Computed values

HSEsol predicts that the (110) face of CrNi5Zn4 (space group P4/mmm) (film thickness 7.3 Å) has a work function Φ of 4.62 eV.
WC gives M'-LuTaO4 (space group P2/c) (remark: doubtful: it includes the strain energy of another functional's geometry) a heat of formation of -3.28 eV per atom.
EV93 predicts that gallium substituting for iron in LiFeMoO4Cl (space group P21/m) (substitution level 1/4) has a total spin magnetic moment of the cell of 11 μB and a largest local spin magnetic moment μ_spin of 3.458 μB.
WC predicts that manganese substituting for magnesium (14-fold site) in Mg4Au5Cu (space group P4/mmm) (25% Mn-doped) has an electronic density of states near the Fermi level (within about 0.4 eV) of 0.336 states/eV per atom, a spin polarization near EF of -12.46 %, a total spin magnetic moment of the cell of 4.147 μB and a largest local spin magnetic moment μ_spin of 3.954 μB.
HISS gives an isolated sheet of GaSe2 (space group P-1) (1 layer thick) a calculated E_gap of 1.96 eV.
PET-OMat-S (machine-learned potential) gives neutral antisite scandium on the yttrium sublattice (site 2 of 3) in Y5Sc3Sb8 (space group R-3m) (32 atoms per supercell, pure elements as reference) a defect formation enthalpy ΔHf of 0.40 eV.
HSE12s predicts that Fe5As (space group Cmmm) has an electronic density of states near the Fermi level (within about 0.2 eV) of 0.272 states/eV per atom, a spin polarization near EF of -30.85 % and a largest local spin magnetic moment μ_spin of 3.154 μB.
DFT-PBEsol gives the (10-10) face of PdNi2Au3Sn6 (space group P-3m1) (film thickness 10.7 Å) an electronic density of states near the Fermi level (within about 0.2 eV) of 0.509 states/eV per atom.
HSE12 predicts that a slab cut parallel to the (110) plane of Fr2Se (ca. 15 Å thick, outermost francium exchanged for potassium) has an ionization energy of 4.27 eV.
DFT (r2SCAN) gives a slab cut parallel to the (010) plane of MgPdF4 (approximately 13 Å in thickness, {110}-oriented in the parent tetragonal frame, bromine in place of the outermost fluorine) an electronic density of states near the Fermi level (within about 0.2 eV) of 0.779 states/eV per atom.
hybrid DFT (HSE06) predicts that the neutral oxygen interstitial in Ca3YAu4 (space group Im-3m) (32 atoms per supercell, pure elements as reference) (remark: doubtful: it includes the strain energy of another functional's geometry) has a defect formation enthalpy ΔHf of -3.15 eV.
DFT (LDA) gives the (11-20) face of Sc3S2 (space group R-3m) (film thickness 3.6 Å) (remark: doubtful: it includes the strain energy of another functional's geometry) a surface energy σ of 1.44 J/m^2.
DFT (r2SCAN) predicts that RuPt2NiAl4 (space group I4/mmm) has an electronic density of states near the Fermi level (within about 0.4 eV) of 0.322 states/eV per atom.
DFT (r2SCAN) predicts that Te substituting for Cu in SrCu2O2 (space group I41/amd) (1 in 12) has a calculated HOMO-LUMO energy gap ΔEHL of 0.000 eV.
hybrid DFT (HSE06) gives Ni3PdCu (space group Cmcm) (remark: doubtful) an atomic volume of 12.6 Å^3/atom.
SCAN+rVV10 gives the (001) face of Zn2ZrF8 (space group C2/m) (film thickness 4.3 Å) an EA of 3.24 eV.
hybrid DFT (HSE06) gives the (11-20) face of CaRuGa2 (space group R-3m) (film thickness 4.2 Å) a work function Φ of 2.88 eV.
hybrid DFT (HSE06) gives the (11-20) face of Cs2SiH6 (space group P-3m1) (film thickness 5.7 Å) an ionization energy of 3.97 eV.
PET-OMAD-S (machine-learned potential) predicts that ScPdSn (space group P-62m) has a bulk elastic modulus of 110 GPa.
hybrid DFT (HSE06) predicts that SrPdTe (space group Fdd2) has an atomic volume of 27.2 Å^3/atom.
DFT (r2SCAN) predicts that ZrTi3Co2Ni2Ge4 (space group Pm) has a calculated density of 7.462 g/cm3, a mean nearest-neighbour (NN) spacing of 2.450 Å, an a of 6.322 Å, a lattice parameter b of 3.771 Å, a lattice parameter c of 7.100 Å and a β (conventional cell) of 90.31 deg.
hybrid DFT (HSE06) predicts that germanium substituting for silicon in Ca2Pd3Si (space group R-3m) (12.5% Ge-doped) has an electronic density of states near the Fermi level (within about 0.4 eV) of 0.232 states/eV per atom.
optB88-vdW gives the (100) face of AuInTe2 (space group P21) (film thickness 20.5 Å) an ionization energy of 5.25 eV.
DFT (r2SCAN) gives the (110) face of CrMn2Ni (space group P4/mmm) (film thickness 8.2 Å) (remark: doubtful: it includes the strain energy of another functional's geometry) a surface energy σ of 1.71 J/m^2.